Simulation summary

Compound & Symmetry & System & Functional & Relative change in volume ΔV/V_0 [%] \\
\hline
tetragonal CaCdHg6S8 & P-42m & at 2 GPa & PBE & -3.674 \\
rhombohedral Ta6NbC7 & R-3m & at 9 GPa & PBEsol & -2.471 \\
hexagonal MnRuAs & P-62m & at 3 GPa & PBEsol & -1.539 \\
hexagonal Cu3O2Se & P-6m2 & at 2.5 GPa & PBEsol & -2.138 \\
w-boron nitride & P63mc & at 2 GPa & PBE & -0.530 \\
delta′-dititanium nitride & I41/amd & at 7.5 GPa & PBEsol & -3.613 \\
monoclinic Li4GeCO6 & C2 & at 8 GPa & r²SCAN & -9.652 \\
Li2BiNbO6 & P4/m & at 4 GPa & r²SCAN & -2.656 \\
tetragonal BaMn2SnO6 & P4/mmm & at 3 GPa & PBEsol & -1.621 \\
PtNiSi & P63/mmc & at 7.5 GPa & PBEsol & -2.862 \\
rhombohedral Cd3ZnSeTe3 & R3m & at 1 GPa & r²SCAN & -2.087 \\
WMoSeTe3 & P3m1 & at 2 GPa & rev-vdW-DF2 & -4.213 \\
tetragonal Cu4TiS4 & I-42m & at 20 GPa & PBEsol & -13.74 \\
RbGaCuAs2 & P-4m2 & at 2 GPa & LDA & -4.436 \\
ilmenite-type ZnGeO3 & R-3 & at 3 GPa & PBEsol & -1.557 \\
trigonal Mg2SSe & P3m1 & at 2 GPa & PBE & -3.648 \\
tetragonal V2Se5 & I4/mmm & at 4 GPa & r²SCAN & -8.398 \\
tetragonal YNi2Si2 & I4/mmm & at 2 GPa & PBEsol & -1.296 \\
B2NP & P3m1 & at 2 GPa & PBE+D3(BJ) & -3.553 \\
Lu2Sc2Si3 & P-6m2 & at 6 GPa & PBEsol & -7.317 \\
Ge2Sn3Si3 & R3m & at 2 GPa & PBEsol & -2.952 \\
CdPbSe2 & P4mm & at 2 GPa & r²SCAN+rVV10 & -6.126 \\
rhombohedral ZrTaCSi & R3m & at 8 GPa & PBE & -4.142 \\
tetragonal Ca4BiAs & I4mm & at 1.5 GPa & PBEsol & -3.728 \\